compound & symmetry & case & method & remark & result \\
\hline
Lu$_2$S$_2$Te(010) & Immm, orthorhombic & 7.8 Å thick film & SG4 & - & electron affinity 3.42 eV \\
SrAu$_2$ZnGa & I$\bar{4}$m2, tetragonal & neutral antisite Ga on the Au sublattice, 25-atom simulation cell & r²SCAN+SOC & - & density of states N(E) averaged over approximately E$_F$ ± 0.4 eV 0.422 states/eV per atom \\
Zr2TaSe6 & R-3 & - & r²SCAN+D3(BJ) & - & density of states N(E) averaged over approximately E$_F$ ± 0.4 eV 0.388 states/eV per atom \\
VPd$_2$Ag & P4/mmm, tetragonal & Cu at the Pd position, substituted fraction x = 1/16 & MS-B86bl & - & density of states N(E) averaged over approximately E$_F$ ± 0.4 eV 0.823 states/eV per atom \\
LaAg5 & F-43m & neutral N interstitial, 24-atom cell & HSE06 & - & density of states N(E) averaged over approximately E$_F$ ± 0.4 eV 0.384 states/eV per atom \\
SnO2 & - & Sb substituting for Sn in a sheet, 1 in 12 & LDA & doubtful: the moment doesn't fit the electron count, so bands are partly filled on this k-mesh & net μ$_{spin}$ per cell 0.500 μB; maximum site-projected spin moment 0.077 μB \\
CoPd$_3$Si$_4$ & Pm, monoclinic & As at the Si position (site 4 of 4), substituted fraction x = 1/16 & PBEsol & - & density of states N(E) averaged over approximately E$_F$ ± 0.4 eV 0.289 states/eV per atom \\
ZrCo$_2$BSi & I4mm, tetragonal & - & AM05 & - & density of states N(E) averaged over approximately E$_F$ ± 0.4 eV 0.553 states/eV per atom \\
Ca$_2$MoN$_3$ & P$\bar{1}$, triclinic & - & r2SCAN & - & V/N 15.1 Å³/atom \\
V$_3$W$_4$C$_2$N$_5$ & P3m1, trigonal & - & PBEsol & - & density of states N(E) averaged over approximately E$_F$ ± 0.4 eV 0.303 states/eV per atom \\
CsZnAs(11$\bar{2}$0) & P$\bar{6}$m2, hexagonal & 8.4 Å thick film & r2SCAN & - & ionization energy 3.38 eV \\
ZnCd$_3$Ta$_2$N$_6$ & C2/m, monoclinic & - & HSE06 & - & calculated E$_{gap}$ 1.99 eV \\
Y4Au3Al & Pmm2 & neutral Al vacancy, 32-atom cell, from the pure elements & PBEsol & - & formation energy E$_f$ 1.31 eV \\
CaZn$_2$AlSi(100) & I$\bar{4}$m2, tetragonal & 4.0 Å thick film & r2SCAN & doubtful & density of states N(E) averaged over approximately E$_F$ ± 0.2 eV 0.665 states/eV per atom \\
CaRh6As4 & P-6m2 & Zn substituting for As (9-fold site), 1 in 12 & HSE03 & - & density of states N(E) averaged over approximately E$_F$ ± 0.4 eV 0.382 states/eV per atom \\
Ca$_2$AlBiO$_6$ & P2$_1$/c, monoclinic & - & HSEsol & - & calculated smallest valence-to-conduction band gap at the same k-point 3.451 eV \\
CaCuBi(10$\bar{1}$0) & P$\bar{6}$2m, hexagonal & 12.4 Å thick film & HSE06 & doubtful: it includes the strain energy of another functional's geometry & surface energy γ 0.70 J/m^2 \\
Cu$_2$C$_3$S$_3$ & P$\bar{1}$, triclinic & Pt at the Cu position (site 3 of 3), substituted fraction x = 1/8 & PBEsol & doubtful: the cells may differ in a second way, such as a distortion that only some of them made, so their differences needn't come from the stated change & doped-site bond distance d$_{avg}$, averaged over the 3 nearest neighbours 2.395 angstrom \\
Sc$_4$ZrCu$_5$ & P4/mmm, tetragonal & neutral antisite Zr on the Sc sublattice (site 1 of 2), supercell size: 40 atoms, reference: pure elements & PBEsol & - & formation energy E$_f$ 0.22 eV \\
TiAl$_2$ & P6$_3$/mmc, hexagonal & - & LDA & - & density of states N(E) averaged over approximately E$_F$ ± 0.4 eV 0.512 states/eV per atom \\
Ru3Co4Ge2Si2 & P3m1 & Pt substituting for Ru (7-fold site), 1 in 9 & r2SCAN & - & length of lattice vector a 3.954 angstrom; c-axis lattice parameter 10.61 angstrom; doped-site bond distance d$_{avg}$, averaged over the 7 nearest neighbours 2.503 angstrom; volumetric strain based on volume per atom 0.663 % \\
IrCo & - & (010) slab, ~8 Å thick ({0001} of the parent hexagonal lattice), outermost Co replaced by Pt & r2SCAN & - & calculated E$_{gap}$ 0.00 eV \\
NiSiO$_3$ & C2/c, monoclinic & neutral Ni vacancy (4-fold site), 40-atom simulation cell & r2SCAN & doubtful: two programs disagree under PBEsol & net μ$_{spin}$ per cell 16 μB \\
triclinic CaSi$_2$O$_5$ & - & Bi at the Si position (site 2 of 5), substituted fraction x = 1/8 & r2SCAN & - & net μ$_{spin}$ per cell 1 μB; maximum site-projected spin moment 0.160 μB \\
ZrV7C4S4 & Cmc21 & far pair & r2SCAN & - & density of states N(E) averaged over approximately E$_F$ ± 0.4 eV 0.657 states/eV per atom; E$_{int}$ of the pair (< 0 for attraction) -0.040 eV \\
BaPt$_2$CuGa$_4$ & R$\bar{3}$m, rhombohedral & neutral Ba vacancy, 32-atom simulation cell & HSE06 & - & density of states N(E) averaged over approximately E$_F$ ± 0.4 eV 0.303 states/eV per atom \\
In$_2$Se$_5$ & I4/m, tetragonal & neutral Se vacancy (4-fold site), 28-atom simulation cell & r2SCAN & doubtful: the moment doesn't fit the electron count, so bands are partly filled on this k-mesh & calculated width of the largest electronic gap close to E$_F$ 1.317 eV; calculated HOMO-LUMO energy gap ΔE$_{HL}$ 0.000 eV \\
Fe$_2$NiP & P1, triclinic & Os at the Fe position (next to 7 Fe, 3 Ni and 4 P), substituted fraction x = 1/16 & PBEsol & doubtful: it relaxed to a cell whose proportions differ from the given one's by over 8% & density of states N(E) averaged over approximately E$_F$ ± 0.4 eV 0.785 states/eV per atom; spin polarization near the Fermi level -21.59 %; net μ$_{spin}$ per cell 27.49 μB; maximum site-projected spin moment 2.220 μB \\
Ru$_7$CuAl$_6$ & P4/mmm, tetragonal & Cd at the Al position (site 1 of 3), 16.7% Cd-doped & PBEsol+DMFT & - & maximum long-time d-shell magnetic moment in the paramagnetic phase 0.309 μB; largest instantaneous d-shell moment m$_{inst}$ 1.526 μB \\
TiTaNb$_2$N$_4$(110) & P4mm, tetragonal & 10.8 Å thick film & MVS & doubtful & work function φ 2.76 eV \\
Pt$_4$Ag$_5$ & I4/mmm, tetragonal & Cu at the Pt position, substituted fraction x = 1/12 & HISS & - & density of states N(E) averaged over approximately E$_F$ ± 0.4 eV 0.317 states/eV per atom \\
Pd$_{20}$Te$_7$ & R$\bar{3}$, rhombohedral & Cu at the Pd position (site 3 of 4), substituted fraction x = 1/20 & PBEsol & - & substitution energy 0.53 eV \\